At the r2SCAN level, an O vacancy near the interface of Al2O3 on Al0.25Ga0.75N(0001) (3.2 Å into the amorphous Al2O3 from interface 2, the N face, (000-1), of Al0.25Ga0.75N against Al2O3, at a site bonded to 3 Al) (remark: one site in one model; includes a wider rearrangement of the stack; not converged with the cell's size; a lower structure may be missing; the same calculation in HSE06 missed its lab check) shows a (+2/+1) charge transition level above the VBM of Al0.25Ga0.75N of 2.14 eV. According to HSE06, an N vacancy in the near-interface region of Si3N4 on polar-face Al0.25Ga0.75N (N-face (000-1) Al0.25Ga0.75N/a-Si3N4 interface 2, site 4.0 Å into the Si3N4, bonded to 3 Si) (remark: one site in one model; the defect moves or rebonds away from this site; this method missed its lab check) has a (+1/-1) charge transition level above the VBM of Al0.25Ga0.75N of 3.40 eV, a (+1/-1) charge transition level below the CBM of Al0.25Ga0.75N of 0.33 eV, an E(+1/-1) − E_V, with E_V of amorphous Si3N4 of 2.75 eV and a CTL (+1/-1) depth below the a-Si3N4 CBM of 1.70 eV. At the HSE06 level, a Ga dangling bond back-bonded to three N atoms near the interface of SiO2 on the polar faces of Al0.25Ga0.75N (0.6 Å inside Al0.25Ga0.75N from interface 1, where its (0001) metal face meets SiO2) (remark: one site in one model; one charge is only metastable; this method failed its lab check on Si and SiC) shows a (0/-1) charge transition level above the VBM of Al0.25Ga0.75N of 3.74 eV, a (0/-1) charge transition level below the CBM of Al0.25Ga0.75N of -0.02 eV, an E(0/-1) − E_V, with E_V of amorphous SiO2 of 4.72 eV and a CTL (0/-1) depth below the a-SiO2 CBM of 2.75 eV.